NiCoTiSi6 (P3m1), [0001]–[11-20] shear strain: +3% by PET-OMat-S (machine-learned potential) -> E(ε) − E(0) 3.440 meV atom⁻¹, shearing stress 2.603 GPa
Si3C2Ge (Imm2), -3% biaxial strain in the (001) plane by PBE (remark: doubtful) -> E(ε) − E(0) 16.94 meV atom⁻¹